Simulation summary

Within DFT-LDA, MgZn₂NiO₄ (Cmmm) is found to have a largest spin moment on one atom of 1.516 μB.

Ag substituting for Ir in YIrAl4Si2 (P4/mmm) (1 in 4) was studied in MS-PBEl (remark: doubtful: it includes the strain energy of another functional's geometry), where its substitution energy equals 3.04 eV.

La₃AuGa₃Ge₂ (P6̄2m) was studied in vdW-DF2, where its density of states within about 0.2 eV of the Fermi level equals 0.526 states/eV per atom.

Within r²SCAN, Co₄PdNi(010) surface (Amm2) (7.6 Å film) is found to have a density of states within about 0.2 eV of the Fermi level of 0.841 states/eV per atom, a spin polarisation near the Fermi level of -64.02 % and a largest spin moment on one atom of 2.194 μB.

Within r²SCAN, CoPd₃Ni₄(100) surface (I4/mmm) (3.7 Å film) is found to have a density of states within about 0.2 eV of the Fermi level of 1.033 states/eV per atom, a spin polarisation near the Fermi level of -65.37 % and a largest spin moment on one atom of 2.196 μB.

Within BEEF-vdW, Co₂PdPt (P1̄) is found to have a density of states within about 0.4 eV of the Fermi level of 1.018 states/eV per atom, a spin polarisation near the Fermi level of -71.30 % and a largest spin moment on one atom of 1.910 μB.

Within HSE, chlorine incorporated on the boron sublattice (Cl_B) in La₃Pt₉ZnB₂ (P3̄m1) (1 in 4) is found to have a substitution energy of 1.26 eV.

Neutral antisite copper on the rhodium sublattice (Cu_Rh) in RhCu₂In (I4̄m2) (32-atom cell) was studied in r²SCAN, where its mean outward shift of the defect site's first shell of neighbours equals -0.020 Å and its largest shift of a host atom equals 0.041 Å.

Within mBEEF, SnSi6C2Ge5 (R3m) is found to have a density of states within about 0.4 eV of the Fermi level of 0.043 states/eV per atom.

Bromine incorporated on the selenium sublattice (Br_Se) (site 3 of 3) in Cd₂Hg₃Se₃Te₂ (Cm) (1 in 9) was studied in r2SCAN+SOC (remark: doubtful: it includes the strain energy of another functional's geometry), where its substitution energy equals -0.25 eV.

FePt₃Ga(100) surface (C2/c) (8.7 Å film) was studied in HISS, where its magnetic moment equals 0.78 μB per atom.

Ca₄Mg(110) surface (I4/m) (13.6 Å film) was studied in r²SCAN, where its work function equals 2.86 eV.

Zinc incorporated on the aluminum sublattice (Zn_Al) in HfFePtAl (F4̄3m) (1 in 8) was studied in PBEsol+DMFT, where its largest lasting moment of a d shell in the paramagnet equals 1.144 μB and its largest instantaneous moment of a d shell equals 1.914 μB.

WNi₇ (P6̄m2) was studied in DFT-LDA, where its density of states within about 0.4 eV of the Fermi level equals 1.263 states/eV per atom.

Within r²SCAN, Fe₅CoPdPt₃ (Pmm2) is found to have a computed band gap of 0.00 eV.

ZnBi₂MnO₆ (R3) was studied in DFT-LDA, where its largest spin moment on one atom equals 2.841 μB.